Calculated properties

1. LiGa (space group Fd-3m): WC (remark: doubtful) density of states within about 0.2 eV of the Fermi level 0.125 states/eV per atom
2. InAl₂AsSb₂ (space group I4̄m2, no. 119), fixed GaAl₂AsSb₂ cell: AM05 calculated band gap 0.6 eV